rutile titania, vacancy-assisted diffusion of substitutional Hf on Ti sites, -4 charge state by HSE → migration energy along [0 0 1] 2.39 eV, energy of the highest-lying transition state in which the impurity atom moves 2.39 eV
rock-salt tantalum monocarbide, vacancy-assisted diffusion of substitutional Mg on Ta sites by r²SCAN (remark: The lowest form has the vacancy as far from the guest as the definition allows, so they may repel, and be kept together only by the definition) → three-dimensional migration energy 5.29 eV, energy of the highest-lying transition state in which the impurity atom moves 2.94 eV
GaAs, Zr migration by the vacancy mechanism, zinc-blende, on Ga's site, paired with a vacancy of Ga, charge -2 by HSE (remark: this method missed its lab check) → three-dimensional diffusion barrier 2.11 eV
rock-salt magnesia, vacancy-assisted diffusion of substitutional Cd on Mg sites, -2 charge state by RPA+ on HSE06's orbitals (remark: this method missed its lab check) → three-dimensional diffusion barrier 2.06 eV